First-principles data

According to HISS, V_O near the a-HfO2/a-InGa3Zn2O8 interface (site with 2 Hf and 1 In neighbors in amorphous HfO2, 0.2 Å away from interface 1) (remark: one site in one model; one charge is only metastable; includes a wider rearrangement of the stack; a lower structure may be missing; the same calculation in HSE06 missed its lab check) has a trap energy ET − EV for the +2/0 transition, with respect to the a-InGa3Zn2O8 valence band of 4.52 eV.

According to TASK, an O vacancy with added NH near the a-Al2O3/a-InGa3Zn2O8 interface (in the amorphous Al2O3, 0.7 Å away from interface 1) (remark: one site in one model; the glass itself may hold the carrier; includes a wider rearrangement of the stack; the same calculation in HSE06 missed its lab check) has a trap energy ET − EV for the +2/0 transition, with respect to the a-InGa3Zn2O8 valence band of 0.31 eV.